Computed values

HSE06-D3(BJ)//r2SCAN+rVV10 predicts that the etch step *NH + HCl(g) → Cl (on 1 Si) + *NH-H (HCl splitting its H-Cl bond; once the site has reacted with 1 HCl) on β-Si₃N₄(101̄0) (clean surface) (1.32 nm² cell) has a calculated gap between the highest occupied and lowest unoccupied levels of the thin slab before reaction, including surface states of 2.95 eV, a slab HOMO energy vs. vacuum before the reaction step of -5.82 eV and a lowest unoccupied level of the slab relative to the vacuum level before reaction of -2.87 eV.

r2SCAN+rVV10 predicts that the etch step (*Ge)(*GeF)(*Si)SiF + F2(g) → (*GeF)(*Si)SiF2 + *GeF (F2 breaking the Si-Ge back bond) on Si0.5Ge0.5(100)-(2×1), with one F on each dimer atom (at the Si that starts bonded to F at 1.59, Si at 2.35, Ge at 2.39 and Ge at 2.47 Å, whose 2.39 Å bond breaks, 1.22 nm² cell) (remark: its k-points omit Γ, so the gap may be too wide; one random arrangement of the alloy) has a calculated gap between the highest occupied and lowest unoccupied levels of the thin slab before reaction, including surface states of 1.41 eV and a calculated thin-slab band gap including surface states after the reaction step and removal of any gaseous product of 1.64 eV.

HSE06-D3(BJ)//r2SCAN+rVV10 predicts that the etch step (*O)SiF3 + Cl2(g) → *OCl + SiClF3(g) (Cl2 breaking the last Si-O back bond; once the site has reacted with 1 HF) on amorphous SiO2 with 4.1 OH per nm² (at the Si that starts bonded to F at 1.56, F at 1.57, F at 1.58 and O at 1.59 Å, whose 1.59 Å bond breaks, 1.45 nm² cell) (remark: one patch of a glass that a learned potential made; one site of one small amorphous model; the surface is metastable, as it has a lower form) has a calculated gap between the highest occupied and lowest unoccupied levels of the thin slab before reaction, including surface states of 7.44 eV, a slab HOMO energy vs. vacuum before the reaction step of -9.25 eV, a lowest unoccupied level of the slab relative to the vacuum level before reaction of -1.81 eV, a calculated thin-slab energy gap at the reaction saddle point, taking surface states into account of 1.87 eV, a calculated thin-slab band gap including surface states after the reaction step and removal of any gaseous product of 5.70 eV and a vacuum-aligned highest occupied level of the product slab, free of gaseous products of -8.27 eV.

r2SCAN+rVV10 predicts that the etch step (*Ge)2(*GeH)Ge(NH2) + H2O(g) → (*Ge)2Ge(NH2)(OH) + *GeH2 (H2O breaking the Ge-Ge dimer bond) on Ge(100)-(2×1), with one H on each dimer atom (1.28 nm² cell) (remark: its k-points omit Γ, so the gap may be too wide) has a calculated gap between the highest occupied and lowest unoccupied levels of the thin slab before reaction, including surface states of 1.39 eV, a calculated thin-slab energy gap at the reaction saddle point, taking surface states into account of 1.30 eV and a calculated energy gap Eg of the thin slab with its surface states after reaction, before product desorption of 1.48 eV.

HSE06-D3(BJ)//r2SCAN+rVV10 predicts that the reaction Si-H* + Ta(NtBu)(NEt2)3 → Si-Ta(NtBu)(NEt2)2* + HNEt2 (ligand exchange on a hydrogen-ended surface) on H-terminated Si(100)-(2×1) with one H per dimer atom (1.18 nm² cell) (remark: its k-points omit Γ, so the gap may be too wide) has a calculated gap between the highest occupied and lowest unoccupied levels of the unreacted thin slab (surface states included) of 2.12 eV, a slab HOMO energy vs. vacuum before reaction of -5.51 eV, a slab LUMO energy relative to vacuum before the reaction step of -3.39 eV, a calculated thin-slab band gap including surface states after the reaction and removal of any gaseous product of 2.11 eV, a vacuum-aligned highest occupied eigenvalue of the slab in the final state without any gas-phase product of -4.66 eV and an E_LUMO of the reacted slab vs. vacuum (any gas-phase product removed) of -2.55 eV.

HSE06-D3(BJ)//r2SCAN+rVV10 gives the reaction C2H5* + H* → C2H6(g) (recombinative desorption) at two bonded surface atoms (Ga-C2H5 and P-H) on otherwise pristine GaP(110) surface (1.25 nm² cell) (remark: its k-points omit Γ, so the gap may be too wide) a calculated gap between the highest occupied and lowest unoccupied levels of the unreacted thin slab (surface states included) of 2.37 eV, a slab HOMO energy vs. vacuum before reaction of -5.84 eV, a slab LUMO energy relative to vacuum before the reaction step of -3.47 eV, a calculated E_LUMO − E_HOMO of the thin slab in the TS configuration (surface states counted) of 2.38 eV, a calculated thin-slab band gap including surface states after the reaction and removal of any gaseous product of 2.34 eV and a vacuum-aligned highest occupied eigenvalue of the slab in the final state without any gas-phase product of -6.03 eV.